DFT results

At the rev-vdW-DF2 level, the reaction Ru(Me-amd)2* → Ru(Me-amd)* + Me-amd* on Ru(10-11) (Me-amd: N,N'-dimethylacetamidinate) (remark: this method missed its lab check; a much lower path may exist; DFT didn't follow the whole path) shows an activation barrier relative to the adsorbed reactant of 1.67 eV. According to rev-vdW-DF2, the reaction NH3* → NH2* + H* on Mo(110) precovered with 6.2 Br per nm² (1.12 nm² cell) (remark: this method missed its lab check on clean surfaces' barriers) has an activation barrier relative to the adsorbed reactant of 1.01 eV, an activation barrier for the back reaction starting from separately adsorbed products of 1.61 eV and a transition-state destabilisation relative to the clean surface, both energies referenced to the gas (positive = less stable) of 0.24 eV.